## single layer of In2S3 adopting an α-In2Se3-type lattice, εxx = εyy = +1%, geometry optimized from a polar structure, bottom metal CN = 4, top metal CN = 6
DFT-LDA results
remark: not checked against measurements; another form is lower than the polar one
valence band maximum relative to the vacuum above: -7.216 eV
conduction band minimum relative to the vacuum above: -6.117 eV

## 5-layer stack of BN in Ab Bc Ca Ac Cb stacking, bottom-up stacking notation, uppercase anions
rev-vdW-DF2 results
remark: not checked against measurements
valence band maximum relative to the vacuum above: -5.620 eV
conduction band minimum relative to the vacuum above: -1.657 eV

## 3R-stacked bilayer WSe2 (AbA BcB), out-of-plane pressure of 1 GPa, stacking labeled bottom to top, anions in uppercase
HSE06 on r²SCAN+rVV10 geometries results
remark: not checked against measurements
valence band maximum relative to the vacuum above (at Γ): -5.360 eV
share of the valence band maximum on layer 1 from the bottom: 47 %
share of the valence band maximum on layer 2 from the bottom: 53 %
conduction band minimum relative to the vacuum above (at K): -3.533 eV
share of the conduction band minimum on layer 1 from the bottom: 100 %
share of the conduction band minimum on layer 2 from the bottom: 0.00 %

## bilayer of MoSSe (S-Mo-Se from the bottom) in AbA BcB stacking, bottom-up stacking notation, uppercase anions
optB86b-vdW results
remark: not checked against measurements
valence band maximum relative to the vacuum above: -4.722 eV
conduction band minimum relative to the vacuum above: -3.791 eV

## 3R-stacked bilayer WS2 (AbA BcB), out-of-plane pressure of 1 GPa, stacking labeled bottom to top, anions in uppercase
rev-vdW-DF2 with spin-orbit coupling results
remark: not checked against measurements
valence band maximum relative to the vacuum above (at Γ): -5.508 eV
share of the valence band maximum on layer 1 from the bottom: 46 %
share of the valence band maximum on layer 2 from the bottom: 54 %
conduction band minimum relative to the vacuum above (at 0.53 of the way from Γ to K): -4.312 eV
share of the conduction band minimum on layer 1 from the bottom: 64 %
share of the conduction band minimum on layer 2 from the bottom: 36 %

## parallel bilayer InSe with AbbA BccB stacking, out-of-plane pressure of 8 GPa, stacking labeled bottom to top, anions in uppercase
r²SCAN+rVV10 results
remark: not checked against measurements
valence band maximum relative to the vacuum above (at 0.19 of the way from Γ to K): -5.574 eV
share of the valence band maximum on layer 1 from the bottom: 52 %
share of the valence band maximum on layer 2 from the bottom: 48 %
conduction band minimum relative to the vacuum above (at Γ): -4.365 eV
share of the conduction band minimum on layer 1 from the bottom: 43 %
share of the conduction band minimum on layer 2 from the bottom: 57 %

## AbA BcB CbC AcA polytype of 4-layer MoS2, bottom-up stacking notation, uppercase anions
rev-vdW-DF2 with spin-orbit coupling results
remark: not checked against measurements
valence band maximum relative to the vacuum above (at Γ): -5.503 eV
share of the valence band maximum on layer 1 from the bottom: 9 %
share of the valence band maximum on layer 2 from the bottom: 41 %
share of the valence band maximum on layer 3 from the bottom: 41 %
share of the valence band maximum on layer 4 from the bottom: 9 %
conduction band minimum relative to the vacuum above (at 0.53 of the way from Γ to K): -4.524 eV

## a bilayer of WSSe (Se-W-S from the bottom) on MoSe2 in AbA BaB stacking, sites lettered from the bottom, anions in capitals, strained to a common lattice
rev-vdW-DF2 with spin-orbit coupling results
remark: not checked against measurements
valence band maximum relative to the vacuum above (at K): -5.829 eV
share of the valence band maximum on layer 1 from the bottom: 3 %
share of the valence band maximum on layer 2 from the bottom: 97 %
conduction band minimum relative to the vacuum above (at 0.55 of the way from Γ to K): -4.772 eV
share of the conduction band minimum on layer 1 from the bottom: 75 %
share of the conduction band minimum on layer 2 from the bottom: 25 %

## antiparallel-stacked heterobilayer of MgCl2 atop H-phase MoTe2 with the stacking sequence AbA BaC, site letters run upward, cations lowercase and anions uppercase, layers constrained to equal in-plane lattice constants
rev-vdW-DF2 with spin-orbit coupling results
remark: not checked against measurements
valence band maximum relative to the vacuum above (at K): -4.836 eV
share of the valence band maximum on layer 1 from the bottom: 100 %
share of the valence band maximum on layer 2 from the bottom: 0.00 %
conduction band minimum relative to the vacuum above (at K): -3.901 eV
share of the conduction band minimum on layer 1 from the bottom: 100 %
share of the conduction band minimum on layer 2 from the bottom: 0.00 %

## 3R-stacked bilayer MoSe2 (AbA BcB), strain: +2% biaxial, stacking order: bottom → top, anions: uppercase
rev-vdW-DF2 results
remark: not checked against measurements
valence band maximum relative to the vacuum above: -5.259 eV
conduction band minimum relative to the vacuum above: -4.359 eV

## AbA-BaB-AbA heterostack of bilayer MoSe2 beneath monolayer WSe2, site letters run upward, cations lowercase and anions uppercase, layers constrained to equal in-plane lattice constants
rev-vdW-DF2 with spin-orbit coupling results
remark: not checked against measurements
valence band maximum relative to the vacuum above (at K): -5.092 eV
share of the valence band maximum on layer 1 from the bottom: 0.00 %
share of the valence band maximum on layer 2 from the bottom: 2 %
share of the valence band maximum on layer 3 from the bottom: 98 %
conduction band minimum relative to the vacuum above (at 0.56 of the way from Γ to K): -4.205 eV
share of the conduction band minimum on layer 1 from the bottom: 35 %

## 6-layer stack of H-MoTe2 in AbA BcB AbA BcB AbA BcB stacking, bottom-up stacking notation, uppercase anions
r²SCAN+rVV10 results
remark: not checked against measurements
valence band maximum relative to the vacuum above (at Γ): -5.005 eV
share of the valence band maximum on layer 1 from the bottom: 3 %
share of the valence band maximum on layer 2 from the bottom: 18 %
share of the valence band maximum on layer 3 from the bottom: 29 %
share of the valence band maximum on layer 4 from the bottom: 32 %
share of the valence band maximum on layer 5 from the bottom: 15 %

## 180°-twisted HfSe2 bilayer with AbC AcB stacking, strain: -2% biaxial, stacking order: bottom → top, anions: uppercase
DFT-LDA results
remark: not checked against measurements; rough, as the gap is nearly or fully closed
valence band maximum relative to the vacuum above: -5.282 eV
conduction band minimum relative to the vacuum above: -5.342 eV

## stack of MoS2, MoS2 and WS2 (bottom to top) in AbA CaC BcB stacking, site letters run upward, cations lowercase and anions uppercase, layers constrained to equal in-plane lattice constants
optB86b-vdW results
remark: not checked against measurements
valence band maximum relative to the vacuum above: -5.442 eV
conduction band minimum relative to the vacuum above: -4.301 eV